Calculated properties

| crystal | space group | case | method | remark | surface energy [J/m2] |
|---|---|---|---|---|---|
| CuBi2 | I4/mcm | (101) surface, 6.6 Å film | DFT (PBE) | doubtful: it includes the strain energy of another functional's geometry | 0.24 |